GLLB-SC run on F₃H₅Sr₄ (space group P4̄3m) finished: conduction-band effective mass = 1.02 m0
r²SCAN run on Cs2NaIrO6 (space group Fm-3m) finished: conduction-band effective mass = 1.09 m0
rVV10 run on AcHNaSb (space group P6̄m2) finished: conduction-band effective mass = 0.26 m0
mBEEF run on Pb₄SSe₂Te (space group Pm) (remark: doubtful) finished: conduction-band effective mass = 0.53 m0
DFT-LDA run on Al₂Cs₂SSb₂ (space group C2/m) finished: conduction-band effective mass = 0.25 m0
r2SCAN+SOC run on Hf₂S₃Se₅Zr₂ (space group P3m1) finished: conduction-band effective mass = 0.52 m0
HISS run on As₂In₅P₂Sb (space group R3m) finished: conduction-band effective mass = 0.05 m0
r²SCAN run on BrCl₃CsI₂RbSn (space group C2) finished: conduction-band effective mass = 0.50 m0
r²SCAN run on Ag₂CdGeS₂Se₂ (space group C2) finished: conduction-band effective mass = 0.11 m0
TASK run on GeHf₂O₈Sn (space group I4̄m2) finished: conduction-band effective mass = 0.52 m0
HLE17 run on Bi₂HfO₆Pb (space group R3) finished: conduction-band effective mass = 0.99 m0
TASK run on As₂BaGa₂O₇ (space group R32) finished: conduction-band effective mass = 1.73 m0
GGA-PBEsol run on Al₆C₆Ca₂Mg (space group P3̄1m) finished: conduction-band effective mass = 0.39 m0
DFT-LDA run on AlCdPSe (space group R3m) finished: conduction-band effective mass = 0.12 m0
TM run on Ag₂F₆Te (space group R3̄) finished: conduction-band effective mass = 1.57 m0
DFT-LDA run on O₃RaSn (space group Pm3̄m) finished: conduction-band effective mass = 0.13 m0